DFT results

DFT-r2SCAN gives Cr2GaC (R3m) a shortest Cr–C distance of 2.00 Å and a shortest Cr–Ga distance of 2.66 Å.